formula, symmetry, case, functional, remark, result, experiment
MgNiIr5CdB2, #136, (1 1 0) slab, DFT (r2SCAN), -, r²SCAN adsorption energy of H2O -0.86 eV; r²SCAN adsorption energy of NH3 -0.92 eV; ΔE_ad(H2O) − ΔE_ad(NH3) from DFT with r²SCAN 0.060 eV, -
Ba4Sr2Mg2MnZrMo2O18, #71, -, r²SCAN+U, -, theoretical density 5.92 g/cm³, -
NiAl2GeO6, #33, (0 1 0) slab, r²SCAN+U, -, surface energy per unit area 1.43 J/m², -
BaRuO4, #33, -, DFT (r2SCAN), -, calculated energy band gap 1.22 eV, -
In2PbP2, #194, (10-11) slab, r²SCAN+rVV10, -, work function Φ 3.86 eV, -
Ba3ZnRu2O9, #194, "(10-10) slab, on: cation", DFT (r2SCAN), -, adsorption energy E_ads of H2O on a surface metal or metalloid cation -0.88 eV; adsorption energy E_ads of NH3 on a surface metal or metalloid cation -0.86 eV; E_ads(H2O) − E_ads(NH3) on a metal or metalloid ion -0.02 eV, -
HgNb8P4Se8, P-6m2, no spin, r²SCAN+rVV10, -, formation enthalpy -0.96 eV per atom, -
Ti3Ir2AlB4, #194, -, DFT (r2SCAN), -, formation enthalpy -0.91 eV per atom, -
NaGeON, Pna21, -, hybrid DFT (HSE06), -, calculated energy band gap 3.68 eV, -
Ac2O2Te, P-3m1, -, DD-r²SCANH with spin-orbit coupling, -, DD-r2SCANH minimum direct gap minus fundamental gap 0.12 eV, -
LiUO3Br, #74, -, r²SCAN+D4, -, total magnetic moment per atom 0.00 μB/atom, -
Hf9N8Te8, R-3m, -, DFT (r2SCAN), -, formation enthalpy -1.37 eV per atom, -
SeO3 (selenium(VI) oxide), #167, -, r²SCAN+rVV10, -, bulk modulus 150 GPa, -
HfTi2SbN2, P63/mmc, (0001) surface, DFT-PBEsol, -, work function Φ 5.12 eV, -
Ta2Si (ditantalum silicide), #140, (2 1 1) slab, DFT (r2SCAN), -, work function Φ 4.39 eV, -
ordered HgTe0.25Se0.5S0.25, #121, -, r²SCAN+rVV10, -, formation enthalpy -0.20 eV per atom, -
CoAl (cobalt monoaluminide), #74, nonmagnetic calculation, DFT (r2SCAN), -, theoretical density 6.15 g/cm³; cohesive energy per atom 4.44 eV per atom; Fermi-level density of states 0.777 per eV per atom, "CoAl (B2, Pm-3m): density 6.14 g/cm³ (from lattice parameters)"
CuMg2InTe4, #121, interstitial hydrogen, "r²SCAN, against HSE06's band edges", -, "defect donor level below the conduction band edge 0.77 eV; acceptor level above the VBM 0.99 eV; energy separation between the deepest defect level and the nearest band edge 0.77 eV; ΔE_form(H_i, q = +1, E_F = E_VBM) for a H2 gas reservoir 0.86 eV", -
InHF2, Pnma, -, r²SCAN+rVV10, -, formation enthalpy -1.78 eV per atom, -
V2Mo2O11, #14, -, DFT (r2SCAN), -, average volume per atom 13.4 Å³ per atom, -
LiBeVO4, I-4, -, r²SCAN+U, -, formation enthalpy -2.58 eV per atom, -
AuInO2, #63, -, DFT (r2SCAN), with spin-orbit coupling, decomposition energy (negative if stable) 51 meV per atom, -
Ta11Ru6Hg2, Cmmm, (010) surface, DFT (r2SCAN), -, surface energy per unit area 0.46 J/m², -
Ti6Al2N, I4/mmm, -, DFT (r2SCAN), -, bulk modulus 144 GPa, -